Calculated properties

- monoclinic Ag₂MnS₃ (#9): r2SCAN meta-GGA mean phonon frequency (Ag) 72 cm-1, mean phonon frequency (Mn) 197 cm-1, mean phonon frequency (S) 214 cm-1
- tetragonal YAgTe₂ (#113): r2SCAN+rVV10 mean phonon frequency (Ag) 67 cm-1, mean phonon frequency (Y) 128 cm-1, mean phonon frequency (Te) 103 cm-1
- CaInF5 (C2/c): r2SCAN meta-GGA mean phonon frequency (Ca) 223 cm-1, mean phonon frequency (In) 190 cm-1, mean phonon frequency (F) 262 cm-1
- YNi3Ga2 (P6/mmm): r2SCAN meta-GGA mean phonon frequency (Y) 124 cm-1, mean phonon frequency (Ni) 184 cm-1, mean phonon frequency (Ga) 171 cm-1